First-principles data

crystal & symmetry & case & experiment & functional & remark & ionization potential [eV] \\
\hline
(100) orthorhombic Cd$_2$ZnS$_2$Se surface & Imm2, no. 44 & 8.1 Å film & - & DFT-PBEsol & - & 5.92 \\
Mo2S3Se & Cm & sheet, 1 layer & - & HSE06@PBE & doubtful & 6.08 \\
(010) monoclinic SnGe$_4$Se$_2$Te$_3$ surface & Cm, no. 8 & 4.1 Å film & - & DFT-PBEsol & - & 4.62 \\
1T-stannic selenide & P$\bar{3}$m1, no. 164 & 2D slab, 4 layers & - & HSE03 & - & 6.25 \\
Hf2TiS6 & C2/m & sheet, 1 layer & - & vdW-DF-cx & - & 6.29 \\
zinc-blende GaAs & F-43m & (110) surface, 12.2 Å film & ionisation energy 5.4 eV (single crystal, (110) face, cleaved surface, photoelectric yield spectra) & HSE06@PBE & - & 5.27 \\
Si (elemental silicon) & - & (110) facet, 11.6 Å film, hydrogen-capped & - & DFT-PBE & - & 4.70 \\
(010) monoclinic HgZn$_3$S$_4$ surface & Cm, no. 8 & 3.9 Å film & - & DFT-PBE & - & 6.18 \\
ordered InTe0.25S0.25Se0.5 & Cm & freestanding sheet, 1 layer & - & PBE+D4 & doubtful & 5.93 \\
NaSrAs & P-62m & (10-10) surface, 6.7 Å film & - & WC & - & 2.30 \\
(11$\bar{2}$0) trigonal InAlP$_2$ surface & P3m1, no. 156 & 8.0 Å film & - & rSCAN & - & 5.88 \\
(001) tetragonal Mg$_2$ZnO$_3$ surface & I4/mmm, no. 139 & 6.3 Å film & - & DFT-PBEsol & - & 4.56 \\